{"compound": "monoclinic GaZnGeN3", "space_group": "P2_1", "method": "Boltzmann equation in the hybrid HSE06", "anisotropy factor κ_lat(max)/κ_lat(min) at T = 300 K from the BTE with the HSE06 hybrid functional": 1.26, "smallest eigenvalue of the HSE06 κ_l tensor at 300 K [W/(m K)]": 63.9, "mean frequency-normalised phonon linewidth at 300 K from HSE06 Boltzmann transport [%]": 0.51, "HSE06-BTE ⟨κ_l⟩ at 300 K [W/(m K)]": 71.27}
{"compound": "monoclinic NiSiO3", "space_group": "C2/c", "method": "Boltzmann equation in the hybrid HSE06", "remark": "without scattering by spins", "anisotropy factor κ_lat(max)/κ_lat(min) at T = 300 K from the BTE with the HSE06 hybrid functional": 2.48, "min. principal κ_L (300 K, BTE, HSE06) [W/(m K)]": 3.26, "HSE06-BTE ⟨κ_l⟩ at 300 K [W/(m K)]": 5.09, "directionally averaged HSE06 κ_L at 300 K with 20 nm grains [W/(m K)]": 3}
{"compound": "monoclinic Co3C2O10Se2", "space_group": "C2/m", "method": "Boltzmann equation in the hybrid HSE06", "remark": "without scattering by spins", "anisotropy factor κ_lat(max)/κ_lat(min) at T = 300 K from the BTE with the HSE06 hybrid functional": 2.32, "smallest eigenvalue of the HSE06 κ_l tensor at 300 K [W/(m K)]": 1.80, "HSE06-BTE ⟨κ_l⟩ at 300 K [W/(m K)]": 2.99}
{"compound": "Ni5Al6O14", "space_group": "P-1", "method": "Boltzmann equation in the hybrid HSE06", "remark": "without scattering by spins", "anisotropy factor κ_lat(max)/κ_lat(min) at T = 300 K from the BTE with the HSE06 hybrid functional": 1.27, "min. principal κ_L (300 K, BTE, HSE06) [W/(m K)]": 10.59, "average lattice thermal conductivity at 300 K (HSE06) [W/(m K)]": 12.4}
{"compound": "cubic Mg4CuAg3Sb4 (magnesium copper silver antimonide)", "space_group": "P-43m", "method": "Boltzmann equation in the hybrid HSE06", "remark": "without scattering by electrons; metallic, and in good metals electrons carry most of the heat; the lattice part leaves out scattering by electrons, so may be too high", "anisotropy factor κ_lat(max)/κ_lat(min) at T = 300 K from the BTE with the HSE06 hybrid functional": 1.00, "min. principal κ_L (300 K, BTE, HSE06) [W/(m K)]": 2.45, "HSE06-BTE ⟨κ_l⟩ at 300 K [W/(m K)]": 2.45}
{"compound": "orthorhombic SrV2O5 (strontium vanadium oxide)", "space_group": "Pmmn", "method": "Boltzmann equation in the hybrid HSE06", "remark": "without scattering by spins", "anisotropy factor κ_lat(max)/κ_lat(min) at T = 300 K from the BTE with the HSE06 hybrid functional": 2.12, "min. principal κ_L (300 K, BTE, HSE06) [W/(m K)]": 4.09, "HSE06-BTE ⟨κ_l⟩ at 300 K [W/(m K)]": 6.40, "directionally averaged HSE06 κ_L at 300 K with 20 nm grains [W/(m K)]": 3.2}